oxidation in water of the germanium–hydrogen bond of GeH(GeH$_3$)$_2$-H, a cluster representing germanium, by H$_2$O$_2$, 2 additional explicit water molecules, 1 M etchant, single-step oxidation by ωB97M-V/C-PCM//B3LYP-D4 (remark: this method missed its lab check; probably too high, as this functional overestimates saddles with a long O-O bond) → Gibbs free energy of activation relative to the separated reactants at 25 °C (Ge–O and H–O forming, Ge–H and O–O breaking, 3 H transferred) 168.3 kJ mol⁻¹
aqueous oxidation of the Ge-H bond of GeH(GeH3)2-H (a cluster model of germanium) by peracetic acid with HF, 3 extra waters included explicitly, relative to the preassociated etchant at 1 M, single-step oxidation path by ωB97M-V/SMD//B3LYP-D4 (remark: this method missed its lab check; probably too high, as this functional overestimates saddles with a long O-O bond) → ΔG‡ relative to separated reactants (Ge-O and H-O forming, Ge-H and O-O breaking, 25 °C) 123.4 kJ mol⁻¹
aqueous oxidation of the Si-H bond of Si(SiH3)3-H (a cluster model of silicon) by peracetic acid with HF, 3 extra waters included explicitly, relative to the preassociated etchant at 1 M, single-step oxidation path by ωB97M-V/SMD//B3LYP-D4 (remark: this method missed its lab check; probably too high, as this functional overestimates saddles with a long O-O bond) → Gibbs free energy of activation relative to the separated reactants at 25 °C (Si–O and H–O forming, Si–H and O–O breaking, 4 H transferred) 140.5 kJ mol⁻¹
wet-chemical Ge-H bond oxidation by aqueous H$_2$O$_2$ in a GeH(SiH$_3$)$_2$-H cluster representing SiGe, 3 additional explicit water molecules, 1 M etchant, single-step oxidation by ωB97M-V/C-PCM//B3LYP-D4 (remark: this method missed its lab check; probably too high, as this functional overestimates saddles with a long O-O bond) → Gibbs free energy of activation relative to the separated reactants at 25 °C (Ge–O and H–O forming, Ge–H and O–O breaking, 4 H transferred) 169.5 kJ mol⁻¹
the aqueous oxidation of the Ge-H bond of GeH2(GeH3)-H (a cluster model of germanium) by peracetic acid, 3 further explicit waters, etchant at 1 mol/L, one-step oxidation by ωB97M-V/C-PCM//B3LYP-D4 (remark: this method missed its lab check; probably too high, as this functional overestimates saddles with a long O-O bond) → Gibbs free energy of activation relative to the separated reactants at 25 °C (Ge–O and H–O forming, Ge–H and O–O breaking, 2 H transferred) 145.7 kJ mol⁻¹
aqueous SiH$_3$-Br + OH⁻ reaction (Si-Br bond broken), with 3 extra water molecules treated explicitly, 1 mol L⁻¹ etchant, direct pathway involving no adduct by ωB97M-V/C-PCM//B3LYP-D4 (remark: this method missed its lab check; no saddle was found, so a constrained structure stands in for it; in ωB97M-V/SMD it lies below a neighboring minimum, so is no barrier from that side) → ΔG(separated reactants → TS, 25 °C) for concerted Si–O formation, Si–Br cleavage and H transfer 33.2 kJ mol⁻¹
GeH(GeH$_3$)$_2$-H + HO$_2$⁻ reaction (aqueous Ge–H oxidation, Ge cluster model), 4 additional explicit water molecules, 1 M etchant, single-step oxidation by ωB97M-V/SMD//B3LYP-D4 (remark: this method missed its lab check; probably too high, as this functional overestimates saddles with a long O-O bond) → ΔG‡ relative to separated reactants (Ge-O and H-O forming, Ge-H and O-O breaking, 25 °C) 131.1 kJ mol⁻¹
OH⁻-mediated Ti–O bond cleavage in the Ti(OH)$_3$-OSi(OH)$_3$ cluster model of titanium silicate in aqueous solution, hydrolysis reaction, 3 additional explicit waters, etchant concentration 1 mol/L by LC-ωPBE-D3(BJ)/SMD//B3LYP-D4 (remark: this method missed its lab check; the vibrations don't confirm a saddle; includes the metal's uptake of water; the metal may hold too few waters; forms with a further bridge, which can be much lower, were left out) → G(TS) − ΣG(isolated reactants) for Ti–O bond cleavage at 25 °C -9.4 kJ mol⁻¹
aqueous-phase OH⁻ attack cleaving the Zr–N linkage of the Zr(OH)$_3$-NHZr(OH)$_3$ cluster representing an oxidized zirconium nitride surface, hydrolysis reaction, 3 additional explicit waters, etchant concentration 1 mol/L by LC-ωPBE-D3(BJ)/SMD//B3LYP-D4 (remark: this method missed its lab check; no saddle was found, so a constrained structure stands in for it; includes the metal's uptake of water; the metal may hold too few waters; forms with a further bridge, which can be much lower, were left out) → G(TS) − ΣG(isolated reactants) for Zr–N bond cleavage at 25 °C -106.3 kJ mol⁻¹
cleavage of the germanium–hydrogen bond by aqueous F⁻ in germanium modeled as a GeH(GeH$_3$)$_2$–H cluster, no further explicit waters, etchant at 1 mol/L, direct path with no adduct by DLPNO-CCSD(T)/CBS//B3LYP-D4 plus ωB97M-V/SMD solvation (remark: this method missed its lab check; no saddle was found, so a constrained structure stands in for it; in ωB97M-V/SMD it lies below a neighboring minimum, so is no barrier from that side; with so few waters the separated reactants lie too high, so the etchant seems too reactive) → ΔG$_{TS}$ vs. isolated reactants (Ge–F formation + Ge–H scission, T = 25 °C) 115.3 kJ mol⁻¹
aqueous-phase scission of the Si-O linkage by H$_3$PO$_4$ in the Si(CH$_3$)$_2$(OH)-OSi(OH)$_3$ cluster representing a low-κ SiCOH dielectric, with 3 extra water molecules treated explicitly, 1 mol L⁻¹ etchant, direct pathway involving no adduct by LC-ωPBE-D3(BJ)/SMD//B3LYP-D4 (remark: this method missed its lab check) → ΔG‡ relative to separated reactants (Si-O forming, Si-O breaking, 2 H transfers, 25 °C) 93.8 kJ mol⁻¹, ΔG(separated reactants → product complex) at 25 °C 19.2 kJ mol⁻¹
wet-chemical Si-H bond oxidation by aqueous H$_2$O$_2$ in a Si(SiH$_3$)(SnH$_3$)(OH)-H cluster representing SiGeSn, 3 additional explicit water molecules, 1 M etchant, single-step oxidation by ωB97M-V/C-PCM//B3LYP-D4 (remark: this method missed its lab check; probably too high, as this functional overestimates saddles with a long O-O bond) → Gibbs free energy of activation relative to the separated reactants at 25 °C (Si–O and H–O forming, Si–H and O–O breaking, 3 H transferred) 165.0 kJ mol⁻¹
aqueous-phase oxidative attack of H$_2$SO$_5$ on the Ge–Ge bond of a GeH$_2$(GeH$_3$)-GeH$_3$ cluster representing germanium, 3 extra waters included explicitly, relative to the preassociated etchant at 1 M, single-step oxidation path by ωB97M-V/SMD//B3LYP-D4 (remark: this method missed its lab check; probably too high, as this functional overestimates saddles with a long O-O bond) → Gibbs energy of the transition state relative to the separated reactants (2 Ge-O bonds form, Ge-Ge breaks and O-O breaks, 25 °C) 146.9 kJ/mol
Ge(GeH$_3$)$_2$(OH)-H + HO$_2$⁻ reaction (aqueous Ge–H oxidation, Ge cluster model), 3 additional explicit water molecules, 1 M etchant, single-step oxidation by ωB97M-V/C-PCM//B3LYP-D4 (remark: this method missed its lab check; probably too high, as this functional overestimates saddles with a long O-O bond) → Gibbs free energy of activation relative to the separated reactants at 25 °C (Ge–O and H–O forming, Ge–H and O–O breaking, 2 H transferred) 133.5 kJ mol⁻¹
NbO(OH)2-NHNbO(OH)2 + H3O⁺ acid hydrolysis reaction (aq, Nb–N cleavage, cluster model of oxidized Nb nitride surface), 3 additional explicit water molecules, 1 M etchant, hydrolysis by ωB97M-V/SMD//B3LYP-D4 (remark: this method missed its lab check; no saddle was found, so a constrained structure stands in for it; includes the metal's uptake of water; the metal may hold too few waters; forms with a further bridge, which can be much lower, were left out) → G(TS) − ΣG(isolated reactants) for Nb–N bond cleavage at 25 °C -33.3 kJ mol⁻¹
the aqueous oxidation of the Ge-Ge bond of GeH2(GeH3)-GeH3 (a cluster model of germanium) by H2O2 with HCl, 3 further explicit waters, etchant at 1 mol/L, its parts already together, one-step oxidation by ωB97M-V/SMD//B3LYP-D4 (remark: this method missed its lab check; probably too high, as this functional overestimates saddles with a long O-O bond) → Gibbs energy of the transition state relative to the separated reactants (2 Ge-O bonds form, Ge-Ge breaks, O-O breaks and H transfer, 25 °C) 155.0 kJ/mol
oxidation by aqueous Br$_2$ of the Si–Si bond in silicon modeled as a Si(SiH$_3$)$_2$(OH)–SiH$_3$ cluster, 3 additional explicit water molecules, 1 M etchant, single-step oxidation by ωB97M-V/SMD//B3LYP-D4 (remark: this method missed its lab check) → Gibbs energy of the transition state relative to the separated reactants (2 Si-Br bonds form, Si-Si breaks and Br-Br breaks, 25 °C) 79.9 kJ/mol, ΔG(separated reactants → product complex) at 25 °C -317.5 kJ mol⁻¹
Si-Cl cleavage reaction between the OH⁻ anion and halogen-etched silicon in aqueous media (cluster model: SiH(SiH$_3$)$_2$-Cl), with 3 extra water molecules treated explicitly, 1 mol L⁻¹ etchant, direct pathway involving no adduct by PBE0-D3(BJ)/SMD//B3LYP-D4 (remark: this method missed its lab check; no saddle was found, so a constrained structure stands in for it; in ωB97M-V/SMD it lies below a neighboring minimum, so is no barrier from that side) → ΔG(separated reactants → TS, 25 °C) for concerted Si–O formation, Si–Cl cleavage and H transfer 38.5 kJ mol⁻¹
the aqueous cleavage of the Si-Cl bond of Si(SiH3)3-Cl (a cluster model of silicon after a halogen's etch) by OH⁻, 3 further explicit waters, etchant at 1 mol/L, direct path with no adduct by ωB97M-V/C-PCM//B3LYP-D4 (remark: this method missed its lab check; in ωB97M-V/SMD it lies below a neighboring minimum, so is no barrier from that side) → Gibbs free energy of the transition state (Si–O formation, Si–Cl cleavage, 2 H transfers) relative to the separated reactants at 25 °C 34.3 kJ mol⁻¹
aqueous SiH$_3$-Cl + OH⁻ reaction (Si-Cl bond broken), with 3 extra water molecules treated explicitly, 1 mol L⁻¹ etchant, direct pathway involving no adduct by ωB97M-V/C-PCM//B3LYP-D4 (remark: this method missed its lab check; no saddle was found, so a constrained structure stands in for it; in ωB97M-V/SMD it lies below a neighboring minimum, so is no barrier from that side) → ΔG(separated reactants → TS, 25 °C) for concerted Si–O formation, Si–Cl cleavage and H transfer 33.7 kJ mol⁻¹
oxidation in water of the germanium–hydrogen bond of Ge(GeH$_3$)$_2$(OH)-H, a cluster representing germanium, by H$_2$O$_2$, 3 additional explicit water molecules, 1 M etchant, single-step oxidation by ωB97M-V/SMD//B3LYP-D4 (remark: this method missed its lab check; probably too high, as this functional overestimates saddles with a long O-O bond) → Gibbs energy of the transition state relative to the separated reactants (Ge-O forms, H-O forms, Ge-H breaks, O-O breaks and H transfer, 25 °C) 153.7 kJ/mol
Zr(OH)$_3$–OZr(OH)$_3$ + H2O (aqueous Zr–O cleavage assisted by NH$_3$, ZrO$_2$ cluster model), hydrolysis reaction, 3 additional explicit waters, etchant concentration 1 mol/L by r2SCAN-D4/SMD//B3LYP-D4 (remark: this method missed its lab check; in ωB97M-V/SMD it lies below a neighboring minimum, so is no barrier from that side; includes the metal's uptake of water; the metal may hold too few waters; forms with a further bridge, which can be much lower, were left out) → G(TS) − ΣG(isolated reactants) for Zr–O bond cleavage at 25 °C -26.3 kJ mol⁻¹
NH$_3$-aided reaction of liquid water with Si(SiH$_3$)$_3$-Br (a cluster model of silicon after a halogen etch) that breaks the Si-Br bond, with 3 extra water molecules treated explicitly, 1 mol L⁻¹ etchant, direct pathway involving no adduct by ωB97M-V/C-PCM//B3LYP-D4 (remark: this method missed its lab check; no saddle was found, so a constrained structure stands in for it) → ΔG(separated reactants → TS, 25 °C) for concerted Si–O formation, Si–Br cleavage and H transfer 32.5 kJ mol⁻¹
Si-Br cleavage reaction between the OH⁻ anion and halogen-etched silicon in aqueous media (cluster model: Si(SiH$_3$)$_3$-Br), with 3 extra water molecules treated explicitly, 1 mol L⁻¹ etchant, direct pathway involving no adduct by r2SCAN-D4/SMD//B3LYP-D4 (remark: this method missed its lab check; no saddle was found, so a constrained structure stands in for it; in ωB97M-V/SMD it lies below a neighboring minimum, so is no barrier from that side) → ΔG(separated reactants → TS, 25 °C) for concerted Si–O formation, Si–Br cleavage and H transfer 31.8 kJ mol⁻¹
aqueous oxidation of the Ge-H bond of GeH(GeH3)2-H (a cluster model of germanium) by H2O2 with HF, 3 extra waters included explicitly, relative to the preassociated etchant at 1 M, single-step oxidation path by ωB97M-V/C-PCM//B3LYP-D4 (remark: this method missed its lab check; probably too high, as this functional overestimates saddles with a long O-O bond) → Gibbs energy of the transition state relative to the separated reactants (Ge-O forms, H-O forms, Ge-H breaks, O-O breaks and H transfer, 25 °C) 163.3 kJ/mol
Ge–Te bond cleavage in GeH$_2$(OH)-TeGeH$_3$ (a cluster model of GeTe) by H$_3$PO$_4$ in aqueous solution, with 3 extra water molecules treated explicitly, 1 mol L⁻¹ etchant, direct pathway involving no adduct by LC-ωPBE-D3(BJ)/SMD//B3LYP-D4 (remark: this method missed its lab check; the vibrations don't confirm a saddle) → ΔG$_{TS}$ vs. isolated reactants (Ge–O formation + Ge–Te scission, T = 25 °C) 73.9 kJ mol⁻¹
reaction with liquid water that breaks the Zr–N bond in a Zr(OH)$_3$-NHZr(OH)$_3$ cluster representing the oxidized surface of zirconium nitride, hydrolysis in pure water, 3 additional explicit water molecules by ωB97M-V/SMD//B3LYP-D4 (remark: this method missed its lab check; no saddle was found, so a constrained structure stands in for it; includes the metal's uptake of water; the metal may hold too few waters; forms with a further bridge, which can be much lower, were left out) → G(TS) − ΣG(isolated reactants) for Zr–N bond cleavage at 25 °C -92.8 kJ mol⁻¹
OH⁻-mediated Sn–O bond cleavage in the Sn(OH)$_3$-OSi(OH)$_3$ cluster model of tin silicate in aqueous solution, hydrolysis reaction, 3 additional explicit waters, etchant concentration 1 mol/L by ωB97M-V/SMD//B3LYP-D4 (remark: this method missed its lab check; no saddle was found, so a constrained structure stands in for it; includes the metal's uptake of water; the metal may hold too few waters; forms with a further bridge, which can be much lower, were left out) → G(TS) − ΣG(isolated reactants) for Sn–O bond cleavage at 25 °C -64.7 kJ mol⁻¹
aqueous oxidation of the Ge-Ge bond of GeH3-GeH3 (a cluster model of germanium) by H2O2, 3 additional explicit water molecules, 1 M etchant, single-step oxidation by ωB97M-V/SMD//B3LYP-D4 (remark: this method missed its lab check; probably too high, as this functional overestimates saddles with a long O-O bond) → Gibbs energy of the transition state relative to the separated reactants (2 Ge-O bonds form, Ge-Ge breaks, O-O breaks and 4 H transfers, 25 °C) 183.1 kJ/mol
H$_3$PO$_4$-promoted aqueous hydrolysis of the Si-Si bond of Si(SiH$_3$)$_2$(OH)-SiH$_3$ (Si cluster model), with 3 extra water molecules treated explicitly, 1 mol L⁻¹ etchant, direct pathway involving no adduct by ωB97M-V/C-PCM//B3LYP-D4 (remark: this method missed its lab check) → ΔG‡ relative to separated reactants (Si-O forming, Si-Si breaking, 3 H transfers, 25 °C) 129.4 kJ mol⁻¹, ΔG(separated reactants → product complex) at 25 °C -66.3 kJ mol⁻¹
wet-chemical Ge-H bond oxidation by aqueous H$_2$O$_2$ in a Ge(GeH$_3$)$_2$(SiH$_3$)-H cluster representing SiGe, 3 additional explicit water molecules, 1 M etchant, single-step oxidation by ωB97M-V/C-PCM//B3LYP-D4 (remark: this method missed its lab check; probably too high, as this functional overestimates saddles with a long O-O bond) → Gibbs free energy of activation relative to the separated reactants at 25 °C (Ge–O and H–O forming, Ge–H and O–O breaking, 4 H transferred) 168.4 kJ mol⁻¹
wet-chemical Ge-H bond oxidation by aqueous H$_2$O$_2$ in a Ge(SiH$_3$)$_2$(OH)-H cluster representing SiGe, 3 additional explicit water molecules, 1 M etchant, single-step oxidation by ωB97M-V/C-PCM//B3LYP-D4 (remark: this method missed its lab check; probably too high, as this functional overestimates saddles with a long O-O bond) → Gibbs free energy of activation relative to the separated reactants at 25 °C (Ge–O and H–O forming, Ge–H and O–O breaking, 3 H transferred) 155.7 kJ mol⁻¹